## YAuAl4Ge2 (space group R-3m)
r2SCAN results
electric field gradient (EFG) Vzz at gold nuclei: 7.72 ×10²¹ V/m²
η of the EFG at Au: 0.00
modulus of the gold nuclear quadrupole coupling e²Qq/h: 102 MHz
position of the highest-frequency peak in the gold NQR spectrum: 51.1 MHz